Simulation summary

## Co-Cu-Al compound CoCu₂Al₂ (R3m, no. 160), biaxially strained by +1% in the (0001) plane
PET-OMat-S (machine-learned potential) results
total energy per atom referenced to zero strain: 1.788 meV/atom
average in-plane stress (tensile positive): 2.129 GPa

## hexagonal Ge₂Sb₂Te₅, at the lattice parameters of Ge₂Bi₂Te₅
HSE06@PBE results
calculated Eg^dir: 0.827 eV
experimental value: unstrained Ge2Sb2Te5 (hexagonal, P-3m1): optical gap = 0.5 eV

## Al4AsSb3 (I-42m)
SCAN results
transverse wave speed cT in a polycrystalline solid: 2.913 km s⁻¹
Debye temperature from elastic wave velocities: 318.9 K

## sodium rubidium hydride NaRb₃H₄ (Pmmm, no. 47), atomic ordering with Pmm2 symmetry
HSE06@PBE results
calculated E_gap: 3.32 eV

## barium ruthenium tin oxide Ba₂RuSnO₆ (Fm3̄m, no. 225)
SevenNet-0 (machine-learned potential) results
formation energy: -1.96 eV/atom

## HfO2 (P42/nmc), -1% biaxial strain in the (001) plane
PBE results
total energy per atom referenced to zero strain: 4.210 meV/atom
average in-plane stress (tensile positive): -5.812 GPa

## hafnium titanium carbide Hf₃Ti₃C₄ (P3m1, no. 156), under 12 GPa pressure
LDA results
calculated E_gap: 0.00 eV

## Mn₃Co₃AsP₂ (P6̄2m, no. 189)
r2SCAN results
N(EF): 0.384 states/eV per atom
spin polarization near the Fermi level: -38.92 %
highest spin magnetic moment among all atomic sites: 3.334 Bohr magnetons